{"compound": "first transition state in the aqueous cleavage of the Zn-O bond of Zn(OH)(H2O)2-OZn(OH)(H2O)2 (a cluster model of an oxide of In, Ga, Zn or Sn, such as IGZO or ITO) by oxalic acid", "system": "3 further explicit waters, etchant at 1 mol/L, a path on which the metal first binds the new group; at this point: Zn-O forms", "method": "ωB97M-V/SMD//B3LYP-D4", "Wiberg bond order (WBO) of the forming zinc–oxygen bond": 0.03}